Simulation summary

Within SCAN, Sc6P3Sb2Bi [C2/m] is found to have an electronic DOS in a window of about ±0.4 eV centered on the Fermi energy of 0.254 states/eV per atom. An iron dopant on a nickel site in ZrNi2In5 [C2/m, no. 12] (1 in 8) was studied in OFR2, where its electronic DOS in a window of about ±0.4 eV centered on the Fermi energy equals 0.406 states/eV per atom, its spin polarization P close to the Fermi level equals -9.58 %, its net spin magnetic moment per cell equals 2.131 Bohr magnetons and its maximum local spin moment equals 2.068 Bohr magnetons.